Simulation summary

zinc-blende carborundum; LDA (remark: doubtful: it includes the strain energy of another functional's geometry); energy difference ΔE with respect to the R3m phase 0.81 meV per atom